r2SCAN+rVV10 predicts that the (110) surface plane of ordered Hg0.25Zn0.75Te [P-43m] has a specific surface energy of 0.38 J/m².